KPt3P (space group P4mm) by GGA-PBEsol -> atomic volume 17.7 A^3/atom
K$_3$Ag (space group #12) by r²SCAN -> atomic volume 55.2 A^3/atom
GeSiSe$_3$ (space group #12) by r2SCAN+rVV10 -> atomic volume 25.2 A^3/atom
CaCu$_2$Au$_3$ (space group #191) by GGA-PBEsol -> atomic volume 18.0 A^3/atom
V$_3$O$_7$ (space group #15) by r2SCAN+U -> atomic volume 12.2 A^3/atom
TlCuS (space group #129) by r2SCAN+rVV10 -> atomic volume 20.5 A^3/atom
Sr$_3$Mg$_2$CdZn$_3$Sb$_6$ (space group #8) by r²SCAN -> atomic volume 28.8 A^3/atom
Ga$_2$Al$_3$B$_3$O$_{12}$ (space group #14) by r²SCAN -> atomic volume 8.5 A^3/atom
Mg2TeI2 (space group R3m) by HSE06+D3 -> atomic volume 29.2 A^3/atom
GeAs$_2$ (space group #113) by r²SCAN -> atomic volume 25.2 A^3/atom
BaTi$_2$O$_3$F$_4$ (space group #42) by r2SCANh -> atomic volume 14.8 A^3/atom
YBiAl$_2$O$_6$ (space group #31) by r²SCAN -> atomic volume 10.5 A^3/atom